Task: estimate the r2SCAN+U result for ordered Ba₀.₅Sr₀.₅NiO₃ (P-6m2, no. 187).
Answer: net magnetization 0.00 Bohr magnetons per atom

Q: What does DFT (PBE) give for NaPa₂As₃ (sodium protactinium arsenide) (P-3m1, no. 164)?
A: The average volume per atom is 25.6 Å³/atom.

Q: What does r2SCAN+rVV10 give for RbLiSe (rubidium lithium selenide) (P4/nmm, no. 129)?
A: The average volume per atom is 26.0 Å³/atom.

Q: What does DFT (r2SCAN) give for Rh₃Ga₃Ge₄ (rhodium gallium germanide) (Im-3m, no. 229)?
A: The average volume per atom is 16.3 Å³/atom.